DFT results

Ba₃NaMg₄ (space group P4/mmm)
functional: DFT (r2SCAN)
heat of formation: 0.0 eV/atom

Sc₂MnC₂ (space group C2/m)
functional: AM05
remark: doubtful: it includes the strain energy of another functional's geometry
heat of formation: -0.5 eV/atom

VS (space group F-43m)
functional: DFT (PBEsol)
heat of formation: -0.6 eV/atom
expt.: VS (phase not stated): formation enthalpy = -188 kJ/mol (298 K)

BeHg₃Se₂Te₂ (space group Pmm2)
functional: SG4
heat of formation: -0.2 eV/atom

Al₅N₂P₂Sb (space group R3m)
functional: SevenNet-0 (machine-learned potential)
heat of formation: -0.5 eV/atom

Mg₂Sc₆O (space group Fm-3m)
functional: AM05
remark: doubtful: it includes the strain energy of another functional's geometry
heat of formation: -0.7 eV/atom

CdHg₃Pb₂Si₂P₈ (space group C2)
functional: vdW-DF-cx
remark: doubtful: it includes the strain energy of another functional's geometry
heat of formation: 0.0 eV/atom

Sn₃Si₂ (space group R3m)
functional: PET-OMAD-S (machine-learned potential)
heat of formation: 0.1 eV/atom

B₃AlN₂As₂ (space group Pm)
functional: hybrid DFT (HSE06)
remark: doubtful: it includes the strain energy of another functional's geometry
heat of formation: -0.3 eV/atom

Pt₃Se₂ (space group R32)
functional: RPA@r2SCAN
heat of formation: 0.0 eV/atom

CoCu₃Al (space group I4mm)
functional: AM05
remark: doubtful: it includes the strain energy of another functional's geometry
heat of formation: 0.0 eV/atom

Au₂MgZn (space group P4/mmm)
functional: DFT (r2SCAN)
heat of formation: -0.4 eV/atom

PdPt3Sn8 (space group Pm-3m)
functional: DFT (r2SCAN)
heat of formation: -0.4 eV/atom

Ca₂N (space group R-3m)
functional: RPA@r2SCAN
heat of formation: -0.8 eV/atom

YO₂ (space group Fm-3m)
functional: RPA@r2SCAN
heat of formation: -2.9 eV/atom

La₃Ta₂N₅O₂ (space group I4/mmm)
functional: DFT (r2SCAN)
heat of formation: -2.2 eV/atom